Computed values

1. bixbyite In2O3, Ga-for-In substitution (GaIn), charge +1, spin 1/2, on the In site with 6 O at a mean 2.18 Å, about C1 symmetry, nucleus: In with 6 O at 2.12 to 2.23 Å, 2.23 Å from the atom with the most spin: PBEsol on HSE06 geometries indium-115 quadrupole coupling constant eQV_zz/h -104 MHz, N↑ − N↓ in the atom's Voronoi cell -0.005 electrons
2. InGaZnO4 (space group P2/m), Al–O complex (Al_Ga–O_i), Ga and Zn ordered in rows, charge +1, spin 1/2, about Cs symmetry, nucleus: In with 6 O at 2.13 to 2.36 Å, 2.36 Å from the atom with the most spin: r2SCAN on HSE06 geometries indium-115 quadrupole coupling constant eQV_zz/h 200 MHz, N↑ − N↓ in the atom's Voronoi cell -0.002 electrons